DFT results

NaIr2 (space group Fd-3m) | vdW-DF3-opt1 | atomic volume 16.8 Å³/atom
Hg2Pb2Se3Te (space group P3m1) | r2SCAN+rVV10 | atomic volume 34.6 Å³/atom
1T-vanadium diselenide, +1% uniaxial strain along [0001] | HSE06+D3(BJ) | atomic volume 19.1 Å³/atom
FLuSe (space group P4/nmm) | rev-vdW-DF2 | atomic volume 16.8 Å³/atom
IF3 (space group Cmc21) | DFT-LDA (remark: doubtful) | atomic volume 15.6 Å³/atom
zirconium monoarsenide (space group P6_3/mmc), started as NiAs type | DFT-LDA | atomic volume 19.8 Å³/atom
As3B4N (space group Pmm2) | PET-OMat-S (machine-learned potential) | atomic volume 11.8 Å³/atom
BiNa3S4 (space group I-43m) | MACE-MPA-0 (machine-learned potential) | atomic volume 24.0 Å³/atom